Computed values

ωB97M-V//ωB97X-D3(BJ) run on gaseous CCl3Br, name: bromotrichloromethane finished: Br 4p component of the MO hosting the attached electron after geometry relaxation of the anion = 56 %, C 2p component of the MO hosting the attached electron after geometry relaxation of the anion = 18 %, Cl 3p component of the MO hosting the attached electron after geometry relaxation of the anion = 12 %, C 2s component of the MO hosting the attached electron after geometry relaxation of the anion = 9 %, contribution from outside the free atoms' occupied shells to the extra electron's orbital in the optimised anion = 4 %